RbV4O10 (C2/m) was studied in r²SCAN, where its ρ equals 3.63 g cm⁻³, its energy relative to competing phases equals 1 meV per atom, its cohesion energy equals 5.74 eV atom⁻¹ and its density of states at the Fermi level equals 0.15 per eV per atom. Within rev-vdW-DF2, NdReBr (R-3m) is found to have a ρ of 8.09 g cm⁻³, an energy relative to competing phases of 27 meV per atom and a density of states at the Fermi level of 0.69 per eV per atom. Mg2Ni2Ta2O9 (P-3c1) was studied in r²SCAN+U, where its ρ equals 6.96 g cm⁻³ and its energy relative to competing phases equals 16 meV per atom. Hf3Os2AuHg (Cmmm) was studied in r²SCAN, where its ρ equals 17.01 g cm⁻³, its energy relative to competing phases equals 93 meV per atom, its cohesion energy equals 6.13 eV atom⁻¹ and its density of states at the Fermi level equals 0.36 per eV per atom. Within r²SCAN+rVV10, Cs2Mg25H52 (C2/m) is found to have a ρ of 1.78 g cm⁻³, an energy relative to competing phases of 17 meV per atom and a cohesion energy of 2.40 eV atom⁻¹. Within r²SCAN+U, Sc2WO6 (Pbcn) is found to have a ρ of 5.91 g cm⁻³. MgSc8In22TcS48 (R3) was studied in r²SCAN, where its ρ equals 4.32 g cm⁻³, its energy relative to competing phases equals 55 meV per atom and its cohesion energy equals 4.03 eV atom⁻¹. Within r²SCAN, Cu3SeCl2 (Imm2) is found to have a ρ of 4.75 g cm⁻³, an energy relative to competing phases of 38 meV per atom, a cohesion energy of 3.25 eV atom⁻¹ and a density of states at the Fermi level of 0.51 per eV per atom. Within HSE06, Ho3As5O12 (R3) is found to have a ρ of 6.04 g cm⁻³ and an energy relative to competing phases of 39 meV per atom. Within r²SCAN, BaSrTa2O7 (Immm) is found to have a ρ of 7.31 g cm⁻³, an energy relative to competing phases of -12 meV per atom and a cohesion energy of 6.93 eV atom⁻¹. LiZnAsO4 (R3) was studied in r²SCAN, where its ρ equals 3.94 g cm⁻³, its energy relative to competing phases equals -28 meV per atom and its cohesion energy equals 4.24 eV atom⁻¹. Within r²SCAN+rVV10, GeTeSe (I212121) is found to have a ρ of 4.98 g cm⁻³, an energy relative to competing phases of 18 meV per atom and a cohesion energy of 3.23 eV atom⁻¹. Experiment gives GeTeSe (α) a density of 5.6 g/cm³. Within r²SCAN+rVV10, Mo3TeS5 (Cmc21) is found to have a ρ of 5.45 g cm⁻³, an energy relative to competing phases of 13 meV per atom and a cohesion energy of 4.85 eV atom⁻¹. Within r²SCAN+rVV10, ScSbS3 (P21/m) is found to have a ρ of 3.76 g cm⁻³, an energy relative to competing phases of 48 meV per atom and a cohesion energy of 4.47 eV atom⁻¹. Within r²SCAN, RbNaTlGaF6 (F-43m) is found to have a ρ of 5.58 g cm⁻³, an energy relative to competing phases of -1 meV per atom and a cohesion energy of 4.06 eV atom⁻¹. Within r²SCAN, PbZr2TiO8 (I-42m) is found to have a ρ of 6.80 g cm⁻³ and a cohesion energy of 6.35 eV atom⁻¹. Within r²SCAN+rVV10, Li2MgGeTe4 (I-42m) is found to have a ρ of 4.24 g cm⁻³, an energy relative to competing phases of 33 meV per atom and a cohesion energy of 3.09 eV atom⁻¹. Within r²SCAN+rVV10, Y4PI5 (C2/m) is found to have a ρ of 5.27 g cm⁻³, an energy relative to competing phases of 6 meV per atom, a cohesion energy of 4.37 eV atom⁻¹ and a density of states at the Fermi level of 0.28 per eV per atom. TlAgF2 (R-3m) was studied in r²SCAN, where its ρ equals 8.42 g cm⁻³, its energy relative to competing phases equals 69 meV per atom and its cohesion energy equals 3.17 eV atom⁻¹. Within r²SCAN+rVV10, KInGe4Se6S4 (C2) is found to have a ρ of 3.19 g cm⁻³, an energy relative to competing phases of 37 meV per atom and a cohesion energy of 3.51 eV atom⁻¹. Y2Bi4S9 (C2/m) was studied in r²SCAN+rVV10, where its ρ equals 5.54 g cm⁻³, its energy relative to competing phases equals 52 meV per atom and its cohesion energy equals 4.16 eV atom⁻¹. MgHf(BO3)2 (R-3) was studied in r²SCAN, where its ρ equals 5.46 g cm⁻³, its energy relative to competing phases equals 5 meV per atom and its cohesion energy equals 6.81 eV atom⁻¹. Ba8Y4Cu12O25 (Cmmm) was studied in r²SCAN, where its ρ equals 6.20 g cm⁻³, its energy relative to competing phases equals 2 meV per atom, its cohesion energy equals 5.18 eV atom⁻¹ and its density of states at the Fermi level equals 0.19 per eV per atom. Within r²SCAN, Zn2Ge3O8 (C2/c) is found to have a ρ of 5.70 g cm⁻³, an energy relative to competing phases of 50 meV per atom and a cohesion energy of 4.60 eV atom⁻¹. When Zn2Ge3O8 (ordered spinel, P4332) is measured, the density is 5.72 g/cm³ (X-ray density).